Calculated properties

1. Mg3Ir (P63/mmc): r2SCAN formation energy -0.27 eV/atom
2. NaLiTe (P6$_3$mc): DD-RSH-CAM with spin-orbit coupling calculated band gap 3.50 eV
3. CuCr$_2$Se$_3$Cl (R-3m): r²SCAN+rVV10 density 5.17 g/cm³, energy above competing phases 61 meV/atom, cohesive energy 3.81 eV/atom
4. magnesium sesquicarbide (Pnnm): HSE06 calculated band gap 2.43 eV
5. MgZn$_3$Se$_4$ (P-43m): HSE06 calculated band gap 2.69 eV
6. Ga$_4$Hf$_3$O$_{12}$ (R3): r2SCAN volume 10.7 Å³/atom
7. LiCrF$_4$ (P2/c): r²SCAN+U density 3.58 g/cm³, energy above competing phases 12 meV/atom
8. NaH$_3$F$_4$ (P6$_3$22): HSE06 calculated band gap 9.58 eV